Computed values

InAl5Sb6 (space group P3m1), neutral Sb vacancy (site 4 of 6), 48-atom cell, from the pure elements; AM05 (remark: doubtful: it includes the strain energy of another functional's geometry); ΔEf 3.3 eV
calcium iridium aluminum silicide (Ca3IrAl3Si2) (space group P-62m), (10-10) slab, 5.9 Å film; rMS-RPBEl; vacuum work function 3.1 eV
magnesium silver indium selenide (MgAgInSe3) (space group Cm); N12; arithmetic mean of the Voigt and Reuss shear moduli 15.15 GPa; isotropic Young's modulus in the Voigt–Reuss–Hill (VRH) scheme 41.05 GPa; Poisson's ratio (Hill) 0.354; polycrystalline P-wave velocity 3.683 km s⁻¹; transverse sound velocity vt of the polycrystalline aggregate 1.749 km s⁻¹; Debye temperature from elastic constants 195.2 K
MnAl (manganese aluminum) (space group Pm-3m), Re dopant on a Mn site (Re_Mn), 1 in 16; mBEEF; mean density of states in a window of roughly ±0.4 eV centred on EF 0.508 states/eV per atom; spin polarization near EF -43.60 %; M_tot per cell 49.72 Bohr magnetons; maximum atom-resolved spin moment 3.478 Bohr magnetons
CaRhGa3 intermetallic (space group I4mm); DFT (PBEsol); C33 131.8 GPa; C44 26.59 GPa; Poisson's ratio (Hill) 0.360; polycrystalline P-wave velocity 4.212 km s⁻¹; transverse sound velocity vt of the polycrystalline aggregate 1.972 km s⁻¹; Debye temperature from elastic constants 248.7 K
USbTe (space group P4/nmm), (100) surface, 6.4 Å film; hybrid DFT (HSE06) (remark: doubtful: it includes the strain energy of another functional's geometry); surface formation energy 0.8 J/m²
BiSbV2O8 (space group I-4); DFT (LDA); heat of formation -2.3 eV atom⁻¹
Pd6AuIn8 intermetallic (space group R-3), (11-20) slab, 7.8 Å film; hybrid DFT (HSE06); vacuum work function 4.4 eV
CuAl5 intermetallic, slab cut parallel to the (110) plane, about 9 Å thick ({111} on the underlying cubic axes); HSEsol; theoretical band gap 0.0 eV
Ag3PTe2S2 (space group Pc); DFT (r2SCAN); crystallographic density Dx 5.314 g/cc; ⟨dNN⟩ 2.343 Å; unit-cell edge length a 6.777 Å; b-axis lattice constant 7.225 Å; unit cell dimension c 10.80 Å; conventional unit cell angle β 127.2 degrees
ScRhCuAl intermetallic (space group F-43m); DFT (LDA); mean density of states in a window of roughly ±0.2 eV centred on EF 0.571 states/eV per atom; Fermi-surface average of vF 5.287 10⁵ m/s
WCo8 intermetallic (space group I4/mmm), Ir dopant on a Co site (Ir_Co) (next to 10 Co and 2 W), 1 in 24; DFT (r2SCAN); unit-cell edge length a 7.593 Å; unit cell dimension c 3.582 Å; mean dopant-site bond length (CN = 12) 2.567 Å; relative change in volume per atom 1.662 %